DFT results

formula & space group & system & method & remark & result \\
\hline
Ag$_2$In$_2$MgSr & P$\bar{3}$m1, No. 164 & strained +4.5% in shear between [1$\bar{1}$00] and [0001] & PET-MAD-S 1.6 (machine-learned potential) & without LO-TO splitting & highest optical phonon frequency at Γ 191 cm⁻¹ \\
BaBiMg$_2$Sb & Cm, No. 8 & - & PBEsol & doubtful & mean high-frequency relative permittivity 11.79; orientationally averaged refractive index in the long-wavelength limit 3.434 \\
Cd$_3$Mg$_3$Se$_5$Te & P3m1, No. 156 & -1.6% uniaxial strain parallel to [0001] & DD-RSH-CAM & - & computed VBM–CBM gap 1.97 eV \\
CoIr$_3$Sb$_4$Te$_4$ & R3, No. 146 & ε$_{biax}$ = -2.4% in the (0001) plane & r2SCAN & - & frequency of the lowest Γ-point optical mode (negative values denote imaginary frequencies) 93.90 cm⁻¹ \\
WC-type NNb & - & under 2.5 GPa pressure & r2SCAN+rVV10 & - & density of electronic states g(E) within roughly 0.2 eV on either side of the Fermi level 0.091 states/eV per atom \\
AlCuZn$_2$ & Pmmn, No. 59 & - & r2SCAN+rVV10 & - & density of electronic states g(E) within roughly 0.2 eV on either side of the Fermi level 0.203 states/eV per atom \\
CaPd2P4 & I4/mmm & on the lattice of BaPd2P4 & PET-OMat-S (machine-learned potential) & without LO-TO splitting & highest optical phonon frequency at Γ 450 cm⁻¹ \\
As$_2$Li$_2$RbSc & P$\bar{3}$m1, No. 164 & - & SG4 & - & incompressibility 35 GPa \\
F$_3$Li$_2$Na & Immm, No. 71 & - & HSE06 & - & incompressibility 56 GPa \\
GaInNSb & P2$_1$/m, No. 11 & - & PBEsol & - & calculated density 7.035 g/cm³; nearest-neighbor distance averaged over all atoms 2.178 Å; cell length a 3.276 Å; unit-cell parameter b 5.212 Å; lattice parameter c 8.998 Å; β (conventional cell) 100.1 deg \\
GaCu$_2$BTe$_4$ & I-4, no. 82 & -0.5% uniaxial deformation along [100] & PBEsol & doubtful & mean high-frequency relative permittivity 13.21; orientationally averaged refractive index in the long-wavelength limit 3.634 \\
As$_5$In$_7$PSb & R3m, No. 160 & - & PET-OMat-S (machine-learned potential) & without LO-TO splitting & highest optical phonon frequency at Γ 284 cm⁻¹ \\
TlKRb$_2$I$_4$ & P2/m, no. 10 & +2.4% uniaxial deformation along [100] & PBEsol & - & frequency of the lowest Γ-point optical mode (negative values denote imaginary frequencies) 22.28 cm⁻¹; mean high-frequency relative permittivity 3.453; orientationally averaged refractive index in the long-wavelength limit 1.858 \\
C$_2$SiTi & R3m, No. 160 & +0.5% uniaxial strain parallel to [0001] & WC & - & V/N 11.6 Å³ per atom \\
GaNi$_2$Pt & P4/mmm, No. 123 & - & PBEsol & - & magnetization M 0.14 μ_B/atom \\
Ni$_5$Pt & P2/m, No. 10 & - & r2SCAN+rVV10 & - & density of electronic states g(E) within roughly 0.4 eV on either side of the Fermi level 1.149 states/eV per atom; DOS spin polarization near E$_F$ -73.47 %; largest single-site spin moment (m$_{max}$) 0.860 μ_B \\